Calculated properties

RuNi5 [Pmmn] by r2SCAN+rVV10 -> mean density of states in a window of roughly ±0.4 eV centred on EF 0.955 states/eV per atom, DOS spin polarization near EF -49.04 %, maximum atom-resolved spin moment 1.605 μ_B
CoO2Pt delafossite by BLYP (remark: doubtful: the average over energy may be far from the value at the Fermi level itself, and can even change the other way) -> mean density of states in a window of roughly ±0.4 eV centred on EF 0.245 states/eV per atom
orthorhombic Mo6NbTa5 [Immm] by LDA -> mean density of states in a window of roughly ±0.4 eV centred on EF 0.724 states/eV per atom
orthorhombic Ru5Si3 [Pbam] by HSE06 -> mean density of states in a window of roughly ±0.4 eV centred on EF 0.426 states/eV per atom
orthorhombic Ca5Cu2In [Fmmm], Mg_In center, 1/4 substitution by LDA -> mean density of states in a window of roughly ±0.4 eV centred on EF 0.707 states/eV per atom
YScIr [P31m], La substituting for Y, 1 in 9 by r2SCAN -> mean density of states in a window of roughly ±0.4 eV centred on EF 0.944 states/eV per atom
Pt5Ni4Cu [P4/mmm] by LDA+SOC -> mean density of states in a window of roughly ±0.4 eV centred on EF 1.533 states/eV per atom, maximum atom-resolved spin moment 0.254 μ_B, magnitude of the largest atomic orbital magnetic moment 0.022 μ_B
orthorhombic Cu10ScZr [Pmmm], B_i^× center, 24-atom supercell by HSE06 -> mean density of states in a window of roughly ±0.4 eV centred on EF 0.413 states/eV per atom
CsCl-type ruthenium monosilicide [Pm-3m], Cu_Ru center, 1/16 substitution by HSE06 -> mean density of states in a window of roughly ±0.4 eV centred on EF 0.163 states/eV per atom
Sc5ZrN6 [C2/m] by HSE06 -> mean density of states in a window of roughly ±0.4 eV centred on EF 0.108 states/eV per atom
tetragonal Ba3Cu2O6 [I4/mmm] by vdW-DF-cx -> mean density of states in a window of roughly ±0.4 eV centred on EF 0.742 states/eV per atom
orthorhombic GeSc4Te3 [Cmmm] by HSEsol -> mean density of states in a window of roughly ±0.4 eV centred on EF 0.389 states/eV per atom
orthorhombic AlB4Mo [Immm] by LDA -> mean density of states in a window of roughly ±0.4 eV centred on EF 0.288 states/eV per atom
Zr4NbZn3 [P4/mmm], Na substituting for Zr (next to 4 Nb, 4 Zn and 6 Zr), 25% Na by SOGGA -> mean density of states in a window of roughly ±0.4 eV centred on EF 0.851 states/eV per atom
orthorhombic HfPtSc [Pnma], Ni_Pt center, 1/8 substitution by r2SCAN -> mean density of states in a window of roughly ±0.4 eV centred on EF 0.636 states/eV per atom
trigonal C2N3Nb5Ta5 [P3m1] by SG4 -> mean density of states in a window of roughly ±0.4 eV centred on EF 0.380 states/eV per atom